{"compound": "GaN:Mn (P63mc, [Mn] = 1.2×10²¹ cm⁻³, 2.78% of Ga sites)", "system": "periodic array of neutral dopants, at the undoped r2SCAN lattice, site symmetry 3m, no spin-orbit coupling", "method": "LAK on r2SCAN geometries", "remark": "not checked against measurements", "impurity scattering potential for electrons (rms matrix element times cell volume) at q = 0.61 Å⁻¹ and 1.21 eV from the conduction band edge [eV Å³]": 35}
{"compound": "single Re atom on S-deficient freestanding monolayer 1T-HfS2, one S atom removed from the top surface", "method": "RPBE on r2SCAN+rVV10 geometries", "remark": "the same calculation in r2SCAN+rVV10 missed its lab check", "binding energy at the most stable site, relative to the free atom (positive = bound) [eV]": 4.05, "ETS − E_free atom for penetration through the sheet [eV]": -2.13, "most favorable site energy, adatom on the perfect sheet as reference [eV]": -0.75, "relative energy of the pass-through transition state (zero: adatom on pristine sheet) [eV]": 1.17}
{"compound": "a P vacancy near the interface of Al2O3 on In-terminated InP(001)", "system": "2.0 Å into the InP from interface 1, the upper cation-terminated (001) face of InP against Al2O3", "method": "HISS", "remark": "one site in one model; a metastable level in HSE06; the same calculation in HSE06 missed its lab check", "ε(+3/+2) − E_VBM, InP [eV]": 0.73}
{"compound": "Ti(OH)2Cl2···H2O precursor complex on the gas-phase protolysis pathway to Ti(OH)3Cl + HCl", "system": "singlet", "method": "PW6B95-D3(BJ)//ωB97X-D3(BJ)", "remark": "not checked against measurements", "ΔH(298 K) relative to separated reactants [kJ mol⁻¹]": -37.0}
{"compound": "α-cristobalite SiO2(101) with 4.9 single silanols per nm²", "system": "band of the Mo-O stretch of O bonded to Mo (the lower in wavenumber of 2 such; one mode per cell) at the reacting site after the step O-SiMe3* + MoO2Cl2 → O-MoO2Cl* + SiMe3Cl (earlier: SiMe3(NMe2) binds at O-H and loses NMe2 as HNMe2), 1.6 nm² cell", "method": "rev-vdW-DF2", "remark": "such values missed their lab check in r2SCAN+rVV10; the product may have lower forms", "band position (harmonic approximation) [cm^-1]": 941}
{"compound": "O3 adsorbed on Ge(111)-(1×1)-H with monolayer H termination of the top Ge atoms", "system": "coverage 0.80 per nm², intact", "method": "ωB97M-V//r2SCAN+rVV10", "remark": "not checked against measurements; its spin isn't that in which it was relaxed; the program warned about an electronic state; at best metastable, as a reacted form is lower in r2SCAN+rVV10", "adsorption energy (negative if bound) [eV]": -0.13}
{"compound": "B4 zinc monoxide", "system": "Re atom occupying a Zn lattice site, in its lowest form at each charge", "method": "r2SCAN", "remark": "not checked against measurements", "ΔV_rel (q = +3, EF = EV) [Å3]": 18.6, "V_rel (q = +3, EF = CBM) [Å3]": 23.5, "slope of defect formation energy vs. (001) biaxial tensile strain, charge state +3, Fermi level at VBM [meV/%]": -260, "strain derivative of the defect formation energy under uniaxial tension along [100], charge state +3, Fermi level at the VBM [meV/%]": -68}
{"compound": "reaction SiH3N(CH3)2* → N(CH3)2* + SiH3* on Si-terminated Mo3Si(110) precovered with 3.7 N(CH3)2 per nm²", "system": "1.35 nm² cell", "method": "harmonic transition-state theory on r2SCAN+rVV10//rev-vdW-DF2", "remark": "the same calculation in rev-vdW-DF2 missed its lab check on clean surfaces' barriers; the layer rearranges into a higher form than its reference, and a lower one may exist; the search may have missed a lower arrangement of the layer; may be too fast, as any rise to the separated fragments isn't counted", "200 °C forward rate constant, log10(k/s⁻¹)": -1.9, "300 °C forward rate constant, log10(k/s⁻¹)": 0.5, "400 °C forward rate constant, log10(k/s⁻¹)": 2.2}
{"compound": "Al2Se3/Al2Se3 bilayer with α-In2Se3-type layers, sixfold sides facing each other and stacking sequence AbBcA BaCcB", "system": "sites lettered from the bottom, anions in capitals", "method": "LDA", "remark": "not checked against measurements", "vacuum-aligned VBM (upper-side vacuum) [eV]": -4.761, "conduction band edge Ec relative to the vacuum level on the upper side [eV]": -3.343}
{"compound": "clean (111)-oriented Cu2O surface", "system": "surface Cu atom (bonded to O, and to O of the adsorbate; 0.6 Å below the adsorbate-free surface's top heavy atom) beside intact adsorbed acetylacetone (enol), coverage 0.81 per nm²", "method": "r2SCAN+rVV10", "remark": "another termination may be more stable; the surface is metastable, as it has a lower form; includes a rearrangement of the slab", "Cu-O bond distance [Å]": 1.84, "d(Cu–O_ads) [Å]": 1.85}
{"compound": "interstitial H near the HfO2–InP(001) interface (In-terminated InP)", "system": "4.5 Å into the InP from interface 2, the lower cation-terminated (001) face of InP against HfO2, bonded to 1 H at charge +1, bonded to 1 In at charge -1", "method": "HSE06", "remark": "one site in one model; the defect moves or rebonds away from this site; its depth differs with its charge; this method missed its lab check", "effective correlation energy U_eff at charge state 0 [eV]": -2.10}
{"compound": "nickel monoaluminide", "space_group": "#221", "system": "Nb atom occupying an Al lattice site, rich limits set by the pure elements or spontaneous vacancies, ignoring other compounds", "method": "PBEsol on r2SCAN geometries", "remark": "not checked against measurements", "defect formation energy of dissolved Nb, Ni-rich chemical potentials, bulk Nb reference [eV]": 0.17, "defect formation energy of dissolved Nb, Al-rich chemical potentials, bulk Nb reference [eV]": 1.29}
{"compound": "amorphous Ga-Zn oxide (Ga:Zn = 1:1)", "system": "O atom (bonded to 2 Ga and 1 Zn; 3.94 Å from the defect) at an O vacancy holding two H (charge +2; as one H on metal and a hydroxyl; the missing O was bonded to 2 Ga and 1 Zn; nearest metals Ga at 1.7 Å, Ga at 1.9 Å, Zn at 2.3 Å, Zn at 2.7 Å and Ga at 3.4 Å)", "method": "LAK on r2SCAN geometries", "remark": "such values missed their lab check; a learned potential made the glass", "¹⁷O quadrupolar coupling constant C_Q [MHz]": 5.50}
{"compound": "initially bare Si(111), with adatoms and rest atoms (2×2), after adsorbing 3.9 HBr per nm²", "system": "removal of one surface atom as SiBr4(g), 1.53 nm² cell", "method": "r2SCAN+rVV10", "remark": "not checked against measurements; a rebuilt layer, which a real surface needn't reach; an upper bound", "lowest-energy removal cost among the sites examined, any ligands taken off the surface [eV]": 4.70}
{"compound": "monoclinic HfO2(001) after amination, with bridging NH2 (3.8 per nm²) and bridging OH (3.8 per nm²)", "system": "recoil ejection of O from the surface, kick along the outward normal to the O atom, which has 3 O-Hf bonds to the surface and lies 2.63 Å below the highest atom, 1.06 nm² cell at 0 K", "method": "PBEsol on r2SCAN geometries", "remark": "not checked against measurements", "ΔE for removal of neutral O to infinity (all atoms frozen) [eV]": 10.10}
{"compound": "gas-phase dissociative ionization e⁻ + GaF3(NCMe) → GaF3 + MeCN⁺ + 2 e⁻", "system": "NCMe: acetonitrile", "method": "CCSD(T)//ωB97X-D3(BJ)", "remark": "not checked against measurements", "thermochemical onset at 0 K [eV]": 13.32}
{"compound": "triniobium aluminide", "space_group": "#223", "system": "freestanding [110]-oriented nanowire, 0.92 nm in diameter,, 28 atoms per repeat, as Al7Nb21", "method": "PBEsol on rescaled r2SCAN geometries", "remark": "not checked against measurements", "E − E_bulk per atom at 0 K [eV/atom]": 1.149, "excess energy per unit nominal surface area at 0 K [J/m²]": 2.45}
{"compound": "P on Si's site with added H near the interface of Al2O3 on Si(001)", "system": "3.2 Å into the Si from interface 1, the upper (001) face of Si against Al2O3", "method": "r2SCAN", "remark": "one site in one model; includes a wider rearrangement of the stack; the passivant doesn't stay bonded at the defect; not checked against measurements", "BE w.r.t. interstitial H at 7.9 Å into Si (BE > 0 if bound, EF = E_VBM of Si) [eV]": 0.04, "energy gained on trapping H from an interstitial site 7.9 Å deep in the Si with EF at Si midgap [eV]": 0.80, "binding energy Eb vs. H_i located 7.9 Å into the Si (EF at the Si CBM, positive = bound) [eV]": 1.15}
{"compound": "α-Al2O3", "space_group": "R-3c", "system": "Ir on Al's site, charge +2, spin 1, about C1 symmetry, nucleus: O with 3 Al at 1.88 to 2.04 Å and 1 Ir at 1.93 Å, 1.93 Å from the atom with the most spin", "method": "PBEsol on HSE06 geometries", "isotropic hyperfine interaction with the oxygen-17 nucleus [MHz]": -3.29, "electron–nuclear dipolar coupling constant T for ¹⁷O (A∥ = A_iso + 2T) [MHz]": -11.1, "¹⁷O quadrupole coupling constant [MHz]": -4.52, "Voronoi spin population of the atom [electrons]": 0.139}
{"compound": "the reaction SiI3OCH(CH3)2* → CH3CH(CH3)O* + SiI3* on Si/Ti-terminated Ti5Si3(0001)", "method": "rev-vdW-DF2", "remark": "the program warned about an electronic state; it probably has a faster way to split; further bonds break past the saddle", "O-Si separation at the saddle point for the dissociating bond [Å]": 2.50, "imaginary frequency of the transition state (magnitude, rigid slab) [cm^-1]": 206, "q_Bader(ads) at the TS [e]": -1.25, "ZPVE correction to the forward barrier height [eV]": -0.03}
{"compound": "hexagonal gallium mononitride", "system": "Ir atom occupying a Ga lattice site, charge +1, spin 1/2, about Cs symmetry, nucleus: Ga with 4 N at 1.93 to 1.94 Å, 3.26 Å from the atom with the most spin, mean of 2 alike", "method": "PBEsol on HSE06 geometries", "remark": "the isotropic part lacks core polarization", "isotropic hyperfine parameter a(⁶⁹Ga) [MHz]": 39.3, "b(⁶⁹Ga) (axial hf term, A∥ = a + 2b) [MHz]": 3.93}
{"compound": "hafnium diboride", "space_group": "#191", "system": "interstitial Cl atom, most stable site, Cl next to 2 B, Cl taken from HCl with release of H2", "method": "r2SCAN", "remark": "not checked against measurements", "solution energy E_sol excluding zero-point energy [eV]": 13.30, "ZPE-corrected solution energy [eV]": 13.35}
{"compound": "thermal ALD of ruthenium on the (10-11) surface of ruthenium by sequential exposure to (η4-buta-1,3-diene)(η6-ethylbenzene)ruthenium(0) and O3", "system": "doses: 10 Pa for 2 s then 100 Pa for 10 s, with 5 s purges, PhEt: ethylbenzene", "method": "a mean-field microkinetic model on optB88-vdW//rev-vdW-DF2 (worse than guessing on published processes)", "remark": "this model missed its lab check; the precursor already loosens a ligand as it lands; the model has no sink for the precursor's carbon, so any that stays limits growth; saturation is unsure, as dense layers rebuild the surface; self-limited growth", "net Ru deposition per ALD cycle at 200 °C [atoms/nm²]": 1.8, "net Ru deposition per ALD cycle at 300 °C [atoms/nm²]": 4.2, "net Ru deposition per ALD cycle at 400 °C [atoms/nm²]": 6.9}
{"compound": "the gas-phase ligand exchange ReCl5 + SiH3N(CH3)2 → Re(N(CH3)2)Cl4 + SiH3Cl", "method": "PW6B95-D3(BJ)//ωB97X-D3(BJ)", "remark": "not checked against measurements; strong spin-orbit coupling is left out", "enthalpy of reaction at 298 K [kJ mol⁻¹]": -98.8}